First-principles data

hexagonal Y2Co12P7 (P-6, no. 174), Ta atom occupying an Y lattice site (Ta_Y) (15-fold site), substitution level 1/4
functional: r²SCAN
average nearest-neighbor distance at the 15-coordinate dopant site: 2.834 Å